alpha-Ge3N4, (10-10) in-plane biaxial strain of -1% by PET-OMAD-S (machine-learned potential) -> energy relative to the unstrained cell 2.547 meV/atom, mean in-plane stress, positive in tension -3.295 GPa
ordered Mg0.2Cd0.8S0.8Se0.2 (R3m, rhombohedral) by PET-OMat-S (machine-learned potential) -> energy of formation -0.79 eV/atom
ZnMg2Pd (P4/mmm, tetragonal) by revPBE -> energy of formation -0.41 eV/atom
Mn2NiP2O8 (P21/c) by PBE+U -> largest spin moment on one atom 4.640 μB
beta-Cu2P2O7, under biaxial strain of +1% in the (100) plane, other dimensions fixed by GGA-PBEsol (remark: not the ground state) -> density of states within about 0.4 eV of the Fermi level 0.191 states/eV per atom, spin polarisation near the Fermi level -20.27 %, largest spin moment on one atom 0.594 μB, energy relative to the unstrained cell 1.503 meV/atom, mean in-plane stress, positive in tension 2.682 GPa
GeSi9 (R3m) by GGA-PBEsol (remark: without LO-TO splitting) -> top optical phonon 503 cm-1
ZrSiC2 (P3m1, trigonal) by GGA-PBE (remark: doubtful) -> mean electron mass 0.24 m_e
SnHfCa2O6 (Fm-3m, cubic) by revPBE -> energy of formation -2.55 eV/atom
WTaN2 (Pmm2, orthorhombic) by PET-OMat-S (machine-learned potential) (remark: without LO-TO splitting) -> top optical phonon 591 cm-1
Ni3CoSi8 (Pmmm, orthorhombic), (001) in-plane biaxial strain of +1.5% by GFN1-xTB (tight binding) -> volume 14.8 Å³/atom
NiPtFeMn (Pmmm, orthorhombic) by DFT-LDA -> volume 11.8 Å³/atom
wurtzite SiC, -0.5% strain applied along the [0001] axis by non-SCC DFTB (tight binding) -> lowest optical phonon at the zone centre (negative if imaginary) 274.1 cm⁻¹
Li3Ti8O16 (P-4m2), +3% uniaxial strain along [001] by optB88-vdW -> density of states within about 0.4 eV of the Fermi level 0.291 states/eV per atom
ordered MoS1.25Se0.75 (Cm, monoclinic), (100) in-plane biaxial strain of -2.4% by PBE+D3(BJ) -> volume 17.4 Å³/atom
ordered Hf0.25Zr0.25Ti0.5N (Pmmm, orthorhombic), under biaxial strain of +1.6% in the (010) plane, other dimensions fixed by GGA-PBE -> density of states within about 0.2 eV of the Fermi level 0.432 states/eV per atom, energy relative to the unstrained cell 10.71 meV/atom, mean in-plane stress, positive in tension 9.616 GPa
ordered KTa0.5Nb0.5O3 (P4/mmm, tetragonal) by GGA-PBEsol (remark: doubtful) -> mean electron mass 0.39 m_e
Al2GaYN4 (P-42m, tetragonal), using the ScGaAl2N4 cell parameters by GGA-PBEsol -> elastic constant C33 258.8 GPa, elastic constant C44 62.99 GPa, Poisson's ratio (Hill average) 0.391, longitudinal speed of sound in a polycrystal 7.629 km/s, transverse speed of sound in a polycrystal 3.228 km/s, elastic Debye temperature 479.8 K
ordered MgS0.5Se0.5 (Cm, monoclinic) by PET-OMAD-S (machine-learned potential) -> energy of formation -1.32 eV/atom
FeMnP2S6, isolated sheet by GGA-PBEsol -> electron affinity 4.50 eV
CaH2 (P42/mnm, tetragonal), under an applied pressure of 16 GPa by GGA-PBE -> lattice constant a 4.341 Å, lattice constant c 3.631 Å, density 2.043 g/cm³, mean distance to the nearest neighbour 2.018 Å, shortest distance from Ca to another atom 2.018 Å; vs experimental value: CaH2 (orthorhombic, Pnma) at ambient pressure: density = 1.9 g/cm³ (calculated from unit cell)
AgMnO2 (Cmcm), +2% biaxial strain in the (001) plane by GGA-PBEsol -> net moment 1.00 μB/atom
MoReS2Te2, sheet, +2.4% uniaxial strain along a shortest lattice vector by GGA-PBEsol -> density of states within about 0.2 eV of the Fermi level 0.578 states/eV per atom, energy relative to the unstrained cell 4.956 meV/atom, uniaxial stress, positive in tension 1.890 N/m
Hf2Si4C3Ge3 (P3m1) by rev-vdW-DF2 -> energy of formation 0.11 eV/atom
B1 MgSe, +1.5% strain applied along the [110] axis by r2SCAN meta-GGA -> static permittivity 17.9
Sn4Se3S5 (Cm) by r2SCAN+rVV10 -> volume 24.4 Å³/atom
As3Sb (Pm, monoclinic), under an applied pressure of 2 GPa by DFT-LDA (remark: without LO-TO splitting) -> top optical phonon 214 cm-1
PtCoFe2 (Pmm2, orthorhombic), under biaxial strain of +1.6% in the (001) plane, other dimensions fixed by GGA-PBE -> net moment 1.99 μB/atom
Co3NiRu2Ta2 (C2/m, monoclinic) by MACE-MPA-0 (machine-learned potential) -> bulk modulus 246 GPa
bcc Fe, under biaxial strain of +3% in the (001) plane, other dimensions fixed by GGA-PBE -> density of states within about 0.2 eV of the Fermi level 1.041 states/eV per atom, mean Fermi velocity 3.630 10⁵ m/s, spin polarisation near the Fermi level 33.16 %, largest spin moment on one atom 2.278 μB, energy relative to the unstrained cell 25.33 meV/atom, mean in-plane stress, positive in tension 10.67 GPa; vs experimental value: unstrained Fe (α, Im-3m): ordered moment = 2.175 μB (for Fe, 300 K, spin moment)
A15 AuTa3 by PET-OMat-S (machine-learned potential) (remark: without LO-TO splitting) -> top optical phonon 220 cm-1
In2AlAs2Sb (Imm2) by r2SCAN meta-GGA (remark: doubtful: it includes the strain energy of another functional's geometry) -> energy of formation -0.36 eV/atom
tetra-auricupride (CuAu), (001) in-plane biaxial strain of +1% by PBE+SOC -> theoretical band gap 0.00 eV